First-principles data

harmonic transition-state theory on r²SCAN+rVV10//rev-vdW-DF2 run on the reaction Al(N(CH3)2)(Me-amd)* → Al(Me-amd)* + N(CH3)2* on Al/Co-terminated CoAl(110), Me-amd: N,N'-dimethylacetamidinate (remark: the same calculation in rev-vdW-DF2 missed its lab check on barriers; the slab's lower magnetic state isn't used) finished: log10 kf(200 °C) in s⁻¹ = 7.1, log10 kf(300 °C) in s⁻¹ = 8.2, log10 kf(400 °C) in s⁻¹ = 8.9, log10 of the site-normalized backward rate constant in s⁻¹ at unit coverages, 300 °C = 8.0
CCSD(T)//ωB97X-D3(BJ) run on MoClBr3⁻ + Br dissociation channel of electron attachment to an isolated MoClBr4 molecule (remark: not checked against measurements; a large triples correction) finished: thermodynamic threshold energy at 0 K = -1.64 eV